Simulation summary

With r2SCAN, we obtain for an extra B atom in amorphous WSi2 (in one cell, at the most stable site, with nearby atoms Si 1.97, Si 2.04, Si 2.10, W 2.24, W 2.25, W 2.32 Å away, without zero-point energy) (remark: not checked against measurements; a site's energy may be too low, if the glass itself settled; a learned potential made the glass) a solution energy at the most stable site per atom, relative to α-rhombohedral B of -0.34 eV.

Calculations on an extra S atom in amorphous MoN (in one cell, at the most stable site, with nearby atoms Mo 2.32, Mo 2.48, Mo 2.71, Mo 2.82 Å away, without zero-point energy) with PBEsol on rescaled r2SCAN geometries (remark: not checked against measurements; a most stable site has a host atom moved to another place, and a lower one may have been missed; a learned potential made the glass) yield an energy of solution per solute atom at the most favorable site with respect to gas-phase triplet S$_{2}$ of -1.66 eV.

Calculations on an extra F atom in amorphous TiN (in one cell, at the most stable site, with nearby atoms Ti 2.06, Ti 2.13, Ti 2.13 Å away, without zero-point energy) with PBEsol on rescaled r2SCAN geometries (remark: not checked against measurements; the glass itself settled at a site, which makes this unsure; a most stable site has a host atom moved to another place, and a lower one may have been missed; a learned potential made the glass) yield an energy change per atom on dissolving from F$_{2}$ gas into the most stable site of -4.76 eV.

With PBEsol on rescaled r2SCAN geometries, we obtain for one additional C atom incorporated in an amorphous WN matrix (one cell, most favorable site, W–2.04/2.11/2.17/2.23/2.25/2.31 Å, ZPE neglected) (remark: not checked against measurements; a cell of the glass isn't fully settled; a most stable site has a host atom moved to another place, and a lower one may have been missed; a learned potential made the glass) an E$_{sol}$ per atom at the most stable site, diamond reference of -0.17 eV.